DFT results

| Formula | Symmetry | Case | Functional | Remark | Result |
|---|---|---|---|---|---|
| In3GaSe4 | Cm | sheet, 2 layers | PBE+D3(BJ) | doubtful | electron affinity 4.67 eV |
| NaCl-type YSb | - | V_Sb× defect, 32-site supercell | DFT-PBEsol | - | electronic density of states near the Fermi level (within about 0.4 eV) 0.269 states/eV per atom |
| Sn₂CuCo(112̄0) | P3̄m1 | 8.0-Å-thick slab | DFT (LDA) | - | electronic density of states near the Fermi level (within about 0.2 eV) 0.779 states/eV per atom |
| chalcopyrite CuAlSe2 | I-42d | (110) surface, 7.9 Å film | DFT (LDA) | - | electron affinity 4.25 eV |
| Au₃PS₃ | R3c | - | PET-MAD-S 1.6 (machine-learned potential) | - | elastic constant C44 8.93 GPa; Γ-point frequency of the computational cell's topmost phonon branch 420.8 cm^-1; ν (Hill average) 0.390; v_L (polycrystal) 2.300 km/s; transverse elastic wave velocity in the polycrystal 0.975 km/s; Debye temperature from elastic constants 117.3 K |
| AlCuNi | P3m1 | - | DFT-PBE | - | Debye temperature from elastic constants 403.4 K |
| MoWC | P3m1 | - | DFT-PBE | - | electronic density of states near the Fermi level (within about 0.2 eV) 0.465 states/eV per atom; Fermi velocity averaged over the Fermi surface 6.596 10⁵ m/s |
| YTiGe | P4/nmm | - | DFT (LDA) | - | electronic density of states near the Fermi level (within about 0.2 eV) 1.053 states/eV per atom |
| MgLiN | - | (101) slab, roughly 12 angstroms thick | SCAN | - | calculated minimum direct band gap 1.558 eV |
| BN | - | Se_N defect in a sheet, 1/16 substitution | DFT-PBEsol | doubtful | ionisation energy 3.15 eV |
| SnTiGe₂O₈ | Cmmm | V_O× defect (next to 2 Ge and 1 Ti), 24-site supercell | PBE0 | - | calculated widest band gap in the vicinity of the Fermi level 1.736 eV; calculated energy gap between occupied and unoccupied states 1.736 eV |
| Al₄Se₃S | P3m1 | V_Al× defect (site 2 of 4), 32-site supercell | r2SCAN+D3(BJ) | doubtful: the moment doesn't fit the electron count, so bands are partly filled on this k-mesh | calculated widest band gap in the vicinity of the Fermi level 0.895 eV; calculated energy gap between occupied and unoccupied states 0.000 eV |
| orthorhombic CdP₂ | - | V_P× defect (site 1 of 2), P-rich limit, 24-atom supercell | PBE+D3(BJ) | doubtful: it includes the strain energy of another functional's geometry | defect formation enthalpy ΔH_f 2.29 eV |
| Ga₃InS₆ | R3 | Inᵢ× defect, 30-atom cell, chemical potentials of the pure elements | PET-OMat-S (machine-learned potential) | - | defect formation enthalpy ΔH_f 0.95 eV |
| In₇P₅As₂ | Cm | As_In× defect (site 4 of 4), 28-site supercell | DFT-PBEsol | - | average nearest-neighbor outward relaxation at the defect site -0.024 Å; maximum displacement of a host atom from its unrelaxed position 0.043 Å |
| W₂TaN₃ | P6̄2m | - | DFT-PBE | doubtful | electronic density of states near the Fermi level (within about 0.2 eV) 0.460 states/eV per atom |